Task: estimate the GAM result for the indium aluminum nitride InAl2N3 (Imm2).
Answer: average volume per atom 12.3 Å^3/atom